Calculated properties

Mg2Tl in P-62m by r²SCAN -> N(EF) 0.34 per eV per atom
Rb3AuO in P63/mmc by r2SCAN+rVV10 -> in-plane (ab) hole effective mass 39 m0, m*h,∥c 2.4 m0
RhTi6S12 in C2/m by r²SCAN -> number of electrons in occupied 4d states per Rh atom 7.9, occupied Rh 4d band center relative to the Fermi level -3.00 eV, number of electrons in occupied 3d states per Ti atom 2.7, occupied Ti 3d band center relative to the Fermi level -3.43 eV, number of electrons in occupied 3p states per S atom 4.5, occupied S 3p band center relative to the Fermi level -3.65 eV
Ni(C2H8N2)(C2O4) in C2/m by r2SCAN+rVV10 -> number of electrons in occupied 2p states per N atom 4.1, centroid of the occupied N 2p PDOS (E_VBM = 0) -5.86 eV, number of electrons in occupied 1s states per H atom 0.6, centroid of the occupied H 1s PDOS (E_VBM = 0) -6.29 eV, number of electrons in occupied 3d states per Ni atom 8.3, centroid of the occupied Ni 3d PDOS (E_VBM = 0) -1.58 eV
LaYGa6 in P-6m2 by r²SCAN -> main component Vzz of the EFG tensor at La -1.45 ×10²¹ V/m², EFG asymmetry (La) 0.00, absolute value of the nuclear quadrupole coupling constant of lanthanum 7.21 MHz, highest ν_NQR(La) 1.55 MHz, main component Vzz of the EFG tensor at Y -0.86 ×10²¹ V/m², EFG asymmetry (Y) 0.00
InW4Se8 in F-43m by r2SCAN shifted to the HSE06 gap -> refractive index in the long-wavelength limit 3.37, high-frequency dielectric constant ε∞ 11.4, 589 nm refractive index 3.94, direct absorption edge (α = 1 μm⁻¹) 1.09 eV, calculated E_onset − Eg 0.18 eV, direct absorption edge (α = 10 μm⁻¹) 2.03 eV
LaMgZn2Al in I-4m2 by r²SCAN -> real dielectric function ε1(633 nm) -3.4, imaginary part of the dielectric constant at a wavelength of 633 nm 23
CaSc2SiN4 in Cmcm by r²SCAN -> mean net atomic charge of Ca from Bader analysis 1.51 e, mean net atomic charge of Sc from Bader analysis 1.91 e, mean net atomic charge of Si from Bader analysis 3.10 e, mean net atomic charge of N from Bader analysis -2.10 e
Th2Zn17-type Sm2Zn17 by r²SCAN -> interband contribution to ε2 at 0.5 eV 81, interband contribution to ε2 at 0.75 eV 60, interband contribution to ε2 at 1 eV 44, interband contribution to ε2 at 1.25 eV 31, interband contribution to ε2 at 1.5 eV 29, interband contribution to ε2 at 2 eV 29
La2Au2In in P4/mbm by r²SCAN -> interband contribution to ε2 at 3 eV 10, interband contribution to ε2 at 5 eV 5.1
Ba2SrPt9 in R-3m by r²SCAN -> N(EF) with SOC 0.58 per eV per atom
NaLiP2O6 in C2/c by HSE06 -> calculated Eg (direct) 7.80 eV, calculated band gap with SOC 7.66 eV
ScCoAs in P-62m by r²SCAN -> absolute value of the nuclear quadrupole coupling constant of cobalt 1.63 MHz, highest ν_NQR(Co) 0.349 MHz
ordered Sr0.25Ca0.75Ni2 in R3m by r²SCAN -> Sr 4d partial density of states at the Fermi level per eV per Sr atom 0.32, Ca 3d partial density of states at the Fermi level per eV per Ca atom 0.21, Ni 3d partial density of states at the Fermi level per eV per Ni atom 0.83
Zr2Co2Pt in P4/mbm by r²SCAN -> main component Vzz of the EFG tensor at Zr 2.69 ×10²¹ V/m², EFG asymmetry (Zr) 0.80, absolute value of the nuclear quadrupole coupling constant of zirconium 11.5 MHz, highest ν_NQR(Zr) 3.13 MHz, main component Vzz of the EFG tensor at Co 3.86 ×10²¹ V/m², EFG asymmetry (Co) 0.23
CaAu2GeSe2S2 in C2 by r2SCAN+rVV10 (remark: elastically unstable) -> elastic constant C11 49.0 GPa, elastic constant C12 17.8 GPa, elastic constant C13 26.0 GPa, elastic constant C22 53.6 GPa, elastic constant C23 11.5 GPa, elastic constant C33 62.0 GPa